First-principles data

Compound; Space group; Theory; Remark; Result
CsRbAuSb; P21/m; DFT (r2SCAN); -; average distance from the Au site to its 2 nearest neighbors 2.655 Å
ordered GaAs0.2Sb0.8; Cm; DFT (r2SCAN); -; me* 0.02 m0
rock-salt VC; Fm-3m; hybrid DFT (HSE06); -; "density of electronic states g(E) within roughly 0.2 eV on either side of the Fermi level 0.409 states/eV per atom; avg. Fermi velocity vF 6.380 10⁵ m/s"
CoMn; Pm-3m; hybrid DFT (HSE06); doubtful; highest phonon frequency at q = 0 for the cell used in the calculation 249.6 1/cm